1. orthorhombic InAu₂Bi (space group Amm2, no. 38): WC computed bandgap energy 0.00 eV
2. cubic LiIrNiGa (space group F4̄3m, no. 216): PBEsol+DMFT computed bandgap energy 0.00 eV
3. Cd4SSeTe2 (space group I-4): M11 computed bandgap energy 5.77 eV
4. trigonal ZrTaSeTe₃ (space group P3m1, no. 156): DFT-LDA computed bandgap energy 0.00 eV